First-principles data

Q: What does transition-state theory on rev-vdW-DF2//r2SCAN+rVV10 (no better than guessing on published processes) give for the initial uptake of MoOCl4 after the inhibitor aniline (100 Pa; a layer with a one-molecule gap in each cell wherever it stays) on bare TiN(100) versus amorphous SiO2 with 4.1 OH per nm² (precursor at 10 Pa) (remark: this method missed its lab check on sticking probabilities; first steps on ideal surfaces, not a film's selectivity; one patch of a glass that a learned potential made; the slab has a lower form; this approach missed its lab check on selectivity; uptake on TiN(100) may be too high)?
A: The log10 of the uptake rate on TiN(100) over that on SiO$_{2}$ at 250 °C is 2.3, the log10 of the uptake rate on TiN(100) over that on SiO$_{2}$ at 400 °C is 2.9 and the log10 of the uptake rate on TiN(100) over that on SiO$_{2}$ at 550 °C is 3.2.